SrGaN (No. 129) by DFT-PBEsol => D(E) averaged from about 0.2 eV below to about 0.2 eV above E_F 0.172 states/eV per atom
Si2GeSn (Ama2), (100) surface, 6.0 Å film, hydrogen-capped by sX-LDA => CBM depth below vacuum 3.51 eV
D022 NbPd3 (I4/mmm), Ge substituting for Pd (site 1 of 2), 16.7% Ge by DFT-HSE06 => D(E) averaged from about 0.4 eV below to about 0.4 eV above E_F 0.462 states/eV per atom
Cd₆S₂SeTe₃ (No. 8), neutral selenium-on-sulfur antisite (site 2 of 2), periodic cell with 36 atoms by sX-LDA => calculated maximum gap around the Fermi energy 0.960 eV, calculated gap between the highest occupied and lowest unoccupied levels 0.960 eV
(11-20) Cs₂Rb₂HgBi₂ surface (No. 166), thickness t = 6.4 Å by DFT-HSE06 => calculated band-gap energy 0.87 eV
Ag5CuAl4 (Pm), neutral Ag vacancy (site 5 of 5), 40-atom cell by BEEF-vdW => D(E) averaged from about 0.4 eV below to about 0.4 eV above E_F 0.258 states/eV per atom
PbZrO3 (P21/c), neutral O vacancy (next to 3 Zr), 40-atom cell by DFT-HSE06 => average outward relaxation of the first-neighbor shell around the defect 0.169 Å, maximum host-atom displacement 0.622 Å
Sr₄Cu₄Sc₃AlN₄ (No. 107) by SevenNet-0 (machine-learned potential) => G_VRH 14.31 GPa, modulus of elasticity (Hill average) 39.85 GPa, maximum zone-centre vibrational frequency of the computational cell 723.7 1/cm, excess enthalpy over a mechanical mixture of P4/nmm SrCuAlN and P4/nmm SrCuScN 6.097 meV per atom, Poisson's ratio (Hill) 0.393, polycrystalline longitudinal elastic wave velocity v_l 4.320 km/s
RbYTl₂Cl₆ (No. 146), neutral chlorine vacancy (site 2 of 2), periodic cell with 30 atoms by DFT-r2SCAN => calculated maximum gap around the Fermi energy 3.553 eV, calculated gap between the highest occupied and lowest unoccupied levels 0.402 eV
V₂CSi (No. 194) by LAK => D(E) averaged from about 0.4 eV below to about 0.4 eV above E_F 0.484 states/eV per atom
plumboselite (Pb₃SeO₅) by DFT-r2SCAN => calculated band-gap energy 3.04 eV
Nb₄Co₄SiGe₃ (No. 215) by MACE-MPA-0 (machine-learned potential) => V/N 15.6 Å³/atom